First-principles data

| Formula | Symmetry | Theory | Shortest H–neighbor distance in the first coordination shell [Å] | Distance from hydrogen to the furthest atom in its first coordination sphere [Å] |
|---|---|---|---|---|
| Ba₂TcH₇ | Cm, No. 8 | GGA-PBEsol | 1.665 | 1.970 |